| Crystal | Symmetry | System | Theory | Result |
|---|---|---|---|---|
| calcium silicofluoride | R-3 | neutral Si vacancy (V_Si), pure-element reservoirs, 32-atom supercell | r2SCAN meta-GGA | defect formation energy 20.83 eV |
| Rh3GeBi2 | Cm | Cd dopant on a Bi site (Cd_Bi), substitution level 1/12 | HISS | N(E) within ~0.4 eV of E_F 0.363 states/eV per atom |
| In3Al2N2P3(11-20) | R3m | 3.8-Å-thick slab | HSE06 hybrid DFT | calculated smallest valence-to-conduction band gap at the same k-point 2.802 eV |
| MgAl2Se4 | - | Cd substituting for Al in a sheet, 1 in 8 | r2SCAN meta-GGA | cell parameter a 3.897 angstrom; z_max − z_min of the atomic positions 9.765 angstrom; mean distance between the dopant and its 4 nearest neighbours 2.597 angstrom; relative variation of the area per atom 0.438 % |